Computed values

formula, space group, theory, result
Zr3Ni2, Immm, r2SCAN meta-GGA, "Drude plasma energy ħΩ_p 3.76 eV; RMS Fermi velocity 3.42 ×10⁵ m/s; figure of merit ρ0λ 12.6 ×10⁻¹⁶ Ω m²; ħω_p,min 2.99 eV; maximum Drude plasma frequency 4.52 eV; resistivity–mean free path product along the best axis 9.03 ×10⁻¹⁶ Ω m²"
AgAuTe, F-43m, r2SCAN meta-GGA, Drude plasma energy ħΩ_p 0.46 eV; RMS Fermi velocity 2.25 ×10⁵ m/s; figure of merit ρ0λ 584 ×10⁻¹⁶ Ω m²
RhCuZnGa, F-43m, r2SCAN meta-GGA, Drude plasma energy ħΩ_p 7.73 eV; RMS Fermi velocity 8.81 ×10⁵ m/s; figure of merit ρ0λ 7.55 ×10⁻¹⁶ Ω m²
intermetallic Mo13Mn3, Amm2, r2SCAN meta-GGA, "Drude plasma energy ħΩ_p 3.33 eV; RMS Fermi velocity 3.13 ×10⁵ m/s; figure of merit ρ0λ 16.1 ×10⁻¹⁶ Ω m²; ħω_p,min 3.16 eV; maximum Drude plasma frequency 3.46 eV; resistivity–mean free path product along the best axis 15.0 ×10⁻¹⁶ Ω m²"
Ba3In2Ge2 (barium indium germanide), Immm, r2SCAN meta-GGA, "Drude plasma energy ħΩ_p 2.04 eV; RMS Fermi velocity 3.88 ×10⁵ m/s; figure of merit ρ0λ 48.4 ×10⁻¹⁶ Ω m²; ħω_p,min 0.65 eV; maximum Drude plasma frequency 2.79 eV; resistivity–mean free path product along the best axis 25.5 ×10⁻¹⁶ Ω m²"
intermetallic Sr2LaMg9, R-3m, r2SCAN meta-GGA, "Drude plasma energy ħΩ_p 3.37 eV; RMS Fermi velocity 4.21 ×10⁵ m/s; figure of merit ρ0λ 19.9 ×10⁻¹⁶ Ω m²; ħω_p,min 3.27 eV; maximum Drude plasma frequency 3.56 eV; resistivity–mean free path product along the best axis 17.4 ×10⁻¹⁶ Ω m²"
NdNi2P2 (neodymium nickel phosphide), I4/mmm, r2SCAN meta-GGA, "Drude plasma energy ħΩ_p 4.42 eV; RMS Fermi velocity 5.71 ×10⁵ m/s; figure of merit ρ0λ 14.6 ×10⁻¹⁶ Ω m²; ħω_p,min 4.19 eV; maximum Drude plasma frequency 4.84 eV; resistivity–mean free path product along the best axis 12.1 ×10⁻¹⁶ Ω m²"
intermetallic Hf5Mn4Pd, P4/mmm, r2SCAN meta-GGA, "Drude plasma energy ħΩ_p 3.19 eV; RMS Fermi velocity 3.46 ×10⁵ m/s; figure of merit ρ0λ 17.9 ×10⁻¹⁶ Ω m²; ħω_p,min 0.90 eV; maximum Drude plasma frequency 3.85 eV; resistivity–mean free path product along the best axis 12.3 ×10⁻¹⁶ Ω m²"
intermetallic YMn4Ga8, I4/mmm, r2SCAN meta-GGA, "Drude plasma energy ħΩ_p 1.77 eV; RMS Fermi velocity 2.09 ×10⁵ m/s; figure of merit ρ0λ 35.8 ×10⁻¹⁶ Ω m²; ħω_p,min 1.67 eV; maximum Drude plasma frequency 1.82 eV; resistivity–mean free path product along the best axis 33.5 ×10⁻¹⁶ Ω m²"
intermetallic Ca3Mg2Zn2, C2/m, r2SCAN meta-GGA, "Drude plasma energy ħΩ_p 4.48 eV; RMS Fermi velocity 5.72 ×10⁵ m/s; figure of merit ρ0λ 15.2 ×10⁻¹⁶ Ω m²; ħω_p,min 4.16 eV; maximum Drude plasma frequency 4.92 eV; resistivity–mean free path product along the best axis 13.2 ×10⁻¹⁶ Ω m²"
Ba2Zn3Ga5, P-4m2, r2SCAN meta-GGA, "Drude plasma energy ħΩ_p 4.62 eV; RMS Fermi velocity 6.89 ×10⁵ m/s; figure of merit ρ0λ 17.0 ×10⁻¹⁶ Ω m²; ħω_p,min 3.65 eV; maximum Drude plasma frequency 5.04 eV; resistivity–mean free path product along the best axis 14.0 ×10⁻¹⁶ Ω m²"
intermetallic Mg3NbRh4, Pmmm, r2SCAN meta-GGA, "Drude plasma energy ħΩ_p 3.75 eV; RMS Fermi velocity 4.58 ×10⁵ m/s; figure of merit ρ0λ 17.6 ×10⁻¹⁶ Ω m²; ħω_p,min 3.16 eV; maximum Drude plasma frequency 4.12 eV; resistivity–mean free path product along the best axis 15.2 ×10⁻¹⁶ Ω m²"
La4AsP2S, Imma, r2SCAN+rVV10, "Drude plasma energy ħΩ_p 3.37 eV; RMS Fermi velocity 6.83 ×10⁵ m/s; figure of merit ρ0λ 29.8 ×10⁻¹⁶ Ω m²; ħω_p,min 3.36 eV; maximum Drude plasma frequency 3.38 eV; resistivity–mean free path product along the best axis 29.3 ×10⁻¹⁶ Ω m²"
Zr4ZnAs (zirconium zinc arsenide), P4/mcc, r2SCAN meta-GGA, "Drude plasma energy ħΩ_p 3.13 eV; RMS Fermi velocity 3.06 ×10⁵ m/s; figure of merit ρ0λ 16.6 ×10⁻¹⁶ Ω m²; ħω_p,min 2.95 eV; maximum Drude plasma frequency 3.45 eV; resistivity–mean free path product along the best axis 15.7 ×10⁻¹⁶ Ω m²"
intermetallic Sc3Ir2In, P4/mmm, r2SCAN meta-GGA, "Drude plasma energy ħΩ_p 3.75 eV; RMS Fermi velocity 5.58 ×10⁵ m/s; figure of merit ρ0λ 20.8 ×10⁻¹⁶ Ω m²; ħω_p,min 3.37 eV; maximum Drude plasma frequency 4.40 eV; resistivity–mean free path product along the best axis 14.8 ×10⁻¹⁶ Ω m²"
intermetallic HfZnGa, Imma, r2SCAN meta-GGA, "Drude plasma energy ħΩ_p 3.11 eV; RMS Fermi velocity 3.53 ×10⁵ m/s; figure of merit ρ0λ 19.7 ×10⁻¹⁶ Ω m²; ħω_p,min 3.07 eV; maximum Drude plasma frequency 3.16 eV; resistivity–mean free path product along the best axis 18.6 ×10⁻¹⁶ Ω m²"
intermetallic CaNiAl, Pnma, r2SCAN meta-GGA, "Drude plasma energy ħΩ_p 3.76 eV; RMS Fermi velocity 4.52 ×10⁵ m/s; figure of merit ρ0λ 16.5 ×10⁻¹⁶ Ω m²; ħω_p,min 2.44 eV; maximum Drude plasma frequency 4.83 eV; resistivity–mean free path product along the best axis 9.95 ×10⁻¹⁶ Ω m²"
intermetallic Ti6NbBi, Amm2, r2SCAN meta-GGA, "Drude plasma energy ħΩ_p 1.63 eV; RMS Fermi velocity 1.41 ×10⁵ m/s; figure of merit ρ0λ 28.6 ×10⁻¹⁶ Ω m²; ħω_p,min 0.85 eV; maximum Drude plasma frequency 1.96 eV; resistivity–mean free path product along the best axis 20.3 ×10⁻¹⁶ Ω m²"
Sr2Ni5B4 (strontium nickel boride), C2/m, r2SCAN meta-GGA, "Drude plasma energy ħΩ_p 2.76 eV; RMS Fermi velocity 3.09 ×10⁵ m/s; figure of merit ρ0λ 21.6 ×10⁻¹⁶ Ω m²; ħω_p,min 1.74 eV; maximum Drude plasma frequency 3.47 eV; resistivity–mean free path product along the best axis 13.7 ×10⁻¹⁶ Ω m²"
MgCuSi (magnesium copper silicide), P4/nmm, r2SCAN meta-GGA, "Drude plasma energy ħΩ_p 6.17 eV; RMS Fermi velocity 8.98 ×10⁵ m/s; figure of merit ρ0λ 12.0 ×10⁻¹⁶ Ω m²; ħω_p,min 4.85 eV; maximum Drude plasma frequency 6.73 eV; resistivity–mean free path product along the best axis 10.3 ×10⁻¹⁶ Ω m²"
intermetallic MgNb3Ru4, I4/mmm, r2SCAN meta-GGA, "Drude plasma energy ħΩ_p 3.41 eV; RMS Fermi velocity 4.09 ×10⁵ m/s; figure of merit ρ0λ 18.8 ×10⁻¹⁶ Ω m²; ħω_p,min 2.46 eV; maximum Drude plasma frequency 3.80 eV; resistivity–mean free path product along the best axis 15.4 ×10⁻¹⁶ Ω m²"
LaY4Au5, P4/mmm, r2SCAN meta-GGA, "Drude plasma energy ħΩ_p 4.76 eV; RMS Fermi velocity 6.01 ×10⁵ m/s; figure of merit ρ0λ 13.7 ×10⁻¹⁶ Ω m²; ħω_p,min 3.23 eV; maximum Drude plasma frequency 5.36 eV; resistivity–mean free path product along the best axis 11.0 ×10⁻¹⁶ Ω m²"
intermetallic MgZr2In3, Cmmm, r2SCAN meta-GGA, "Drude plasma energy ħΩ_p 4.19 eV; RMS Fermi velocity 6.20 ×10⁵ m/s; figure of merit ρ0λ 18.2 ×10⁻¹⁶ Ω m²; ħω_p,min 3.63 eV; maximum Drude plasma frequency 4.90 eV; resistivity–mean free path product along the best axis 13.0 ×10⁻¹⁶ Ω m²"
Sc3C2Sb, P63/mmc, r2SCAN meta-GGA, "Drude plasma energy ħΩ_p 4.48 eV; RMS Fermi velocity 4.57 ×10⁵ m/s; figure of merit ρ0λ 19.0 ×10⁻¹⁶ Ω m²; ħω_p,min 0.60 eV; maximum Drude plasma frequency 5.47 eV; resistivity–mean free path product along the best axis 13.0 ×10⁻¹⁶ Ω m²"